Q: What does DFT (LDA) give for ScInN2 in R-3m?
A: The directionally averaged hole effective mass (harmonic mean) is 0.415 m₀.